DFT results

SrCuMnSe3 in Cmcm, #63 | r2SCAN | electron occupation of the 3d subshell per copper atom: 9.7 | band center ε_3d − EF of occupied Cu states: -2.31 eV | electron occupation of the 3d subshell per manganese atom: 5.3 | band center ε_3d − EF of occupied Mn states: -3.38 eV | electron occupation of the 4p subshell per selenium atom: 5.0 | band center ε_4p − EF of occupied Se states: -2.94 eV
Ca2Au6GeSi in Pmmn, #59 | r2SCAN | electron occupation of the 5d subshell per gold atom: 9.7 | band center ε_5d − EF of occupied Au states: -5.07 eV | electron occupation of the 4s subshell per germanium atom: 1.6 | band center ε_4s − EF of occupied Ge states: -8.88 eV | electron occupation of the 4p subshell per germanium atom: 3.4 | band center ε_4p − EF of occupied Ge states: -3.33 eV
Y3Zn4Ga2 in C2/m, #12 | r2SCAN | electron occupation of the 4p subshell per gallium atom: 3.0 | band center ε_4p − EF of occupied Ga states: -2.17 eV
Fe2V3P6O24Te in P1 | r2SCAN+U | electron occupation of the 3d subshell per iron atom: 6.1 | occupied Fe 3d band center relative to the valence band maximum: -3.86 eV | electron occupation of the 3d subshell per vanadium atom: 3.0 | occupied V 3d band center relative to the valence band maximum: -2.98 eV | electron occupation of the 3p subshell per phosphorus atom: 1.0 | occupied P 3p band center relative to the valence band maximum: -6.73 eV
K2MoAs2O9 in P21/c, #14 | r2SCAN | electron occupation of the 3p subshell per potassium atom: 6.0 | occupied K 3p band center relative to the valence band maximum: -10.57 eV | electron occupation of the 4d subshell per molybdenum atom: 3.4 | occupied Mo 4d band center relative to the valence band maximum: -3.94 eV | electron occupation of the 4s subshell per arsenic atom: 0.5 | occupied As 4s band center relative to the valence band maximum: -8.20 eV
Zr3Rh4Ge2Si2 in Immm, #71 | r2SCAN | electron occupation of the 4p subshell per germanium atom: 3.0 | band center ε_4p − EF of occupied Ge states: -3.41 eV | electron occupation of the 3p subshell per silicon atom: 2.8 | band center ε_3p − EF of occupied Si states: -4.11 eV
Y3MgIr3Zn2 in Amm2, #38 | r2SCAN | electron occupation of the 4d subshell per yttrium atom: 2.2 | band center ε_4d − EF of occupied Y states: -2.77 eV | electron occupation of the 5d subshell per iridium atom: 8.4 | band center ε_5d − EF of occupied Ir states: -2.45 eV | electron occupation of the 3d subshell per zinc atom: 10 | band center ε_3d − EF of occupied Zn states: -7.22 eV
PdAu2Bi4 in C2/m | r2SCAN+rVV10 | electron occupation of the 4d subshell per palladium atom: 9.3 | band center ε_4d − EF of occupied Pd states: -3.24 eV | electron occupation of the 5d subshell per gold atom: 9.6 | band center ε_5d − EF of occupied Au states: -4.96 eV | electron occupation of the 6s subshell per bismuth atom: 1.9 | band center ε_6s − EF of occupied Bi states: -11.00 eV